First-principles data

Compound  Symmetry  Theory  Remark  Result
hexagonal intermetallic Gd3CoRh2Sn3  P-62m  DFT (r2SCAN)  -  largest atomic moment 7.09 μB; magnetisation 1.38 T; size of the spin polarisation at Fermi level 7 %; lead of parallel spins over the best other order 5 meV per magnetic atom
monoclinic lithium cobalt oxide LiCo2O4  P2/m  r²SCAN+U  -  largest atomic moment 1.02 μB; magnetisation 0.00 T; lead of parallel spins over the best other order -19 meV per magnetic atom
trigonal NaTi6H2Cl14  P-3m1  r²SCAN+rVV10  the magnetic order is undecided  largest atomic moment 0.82 μB; magnetisation 0.07 T; size of the spin polarisation at Fermi level 99 %; lead of parallel spins over the best other order -23 meV per magnetic atom
cubic intermetallic ZrFe5  F-43m  DFT (r2SCAN)  -  largest atomic moment 3.13 μB; magnetisation 1.68 T; size of the spin polarisation at Fermi level 34 %; lead of parallel spins over the best other order 182 meV per magnetic atom